simple cubic elemental bismuth was studied in r²SCAN+rVV10, where its electronic density of states near the Fermi level (within about 0.2 eV) equals 0.541 states/eV per atom.